Calculated properties

formula & symmetry & case & functional & remark & result \\
\hline
CsRbPb₂STe₂ & Cm & +5.4% shear strain between [001] and [010] & HSE06 & - & theoretical lowest direct band-gap energy E_dir 1.727 eV \\
La₂AlSi₂ (lanthanum aluminum silicide) & Immm & - & PET-OMat-S (machine-learned potential) & - & Voigt–Reuss–Hill shear modulus 41.32 GPa; isotropic Young's modulus in the Voigt–Reuss–Hill (VRH) scheme 102.7 GPa; Voigt-Reuss-Hill Poisson ratio ν_VRH 0.243; polycrystalline longitudinal elastic wave velocity v_l 4.869 km/s; aggregate shear-wave velocity V_S 2.838 km/s; Debye characteristic temperature from elastic data 327.8 K \\
Sc-Rh-Pd-Cd compound ScRhPdCd & F4̄3m & on the lattice of ScRhNiCd & HISS & without LO-TO splitting & highest Γ-point phonon frequency 243 cm-1 \\
RbLiS (rubidium lithium sulfide) & P4/nmm & - & LDA & - & hole effective mass (harmonic mean over directions) 0.983 m_e \\
TiTe₃ (titanium tritelluride) & P2₁/m & at 8 GPa & r2SCAN-L & - & density of states N(E) averaged over approximately E_F ± 0.2 eV 0.360 states/eV per atom \\
V3Ru & Immm & - & MS0 & - & theoretical E_gap 0.00 eV \\
VTiSiC₃ & P3m1 & at 3 GPa & PBEsol & - & theoretical E_gap 0.00 eV \\
ordered YFe₂Si₁.₅Ge₀.₅ & Amm2 & -2.4% biaxial strain in the (001) plane & r²SCAN & - & lattice constant a 5.476 Å; lattice constant b 5.474 Å; c lattice constant 9.751 Å; volumetric mass density 6.341 g/cm3; mean distance to the closest neighbouring atom 2.386 Å; minimum distance from Si to its nearest neighbors 2.218 Å \\
MgTlO₆I & P312 & at 12 GPa & LDA & without LO-TO splitting & highest Γ-point phonon frequency 756 cm-1 \\
Nb3ReS8 & R3m & - & vdW-DF3-opt2 & doubtful: the gap is so narrow that the bands may be inverted & hole effective mass (harmonic mean over directions) 0.123 m_e \\
ordered Sr₂Cd₀.₅Hg₀.₅As₂ & Cm & - & HISS & - & hole effective mass (harmonic mean over directions) 0.286 m_e; max. Γ phonon freq. (computed cell) 184.5 cm-1 \\
Mo-Cu-Al compound MoCuAl & Fmmm & - & r²SCAN & - & theoretical E_gap 0.00 eV \\